Task: estimate the PBEsol on r2SCAN+rVV10 geometries result for a free-standing (0001) film of 7 cation layers cut from wurtzite (P63mc) GaN (2×2 cell, with 3 × (OH⁻ added on the positive face and H⁺ added on the negative face), doped with 1 Sc for Ga per 35 Å² cell, dopants in the outermost cation layer at the polarization's positive face) (remark: not checked against measurements).
Answer: solution energy (taking up rock-salt ScN and giving off wurtzite GaN) -0.649 eV per Sc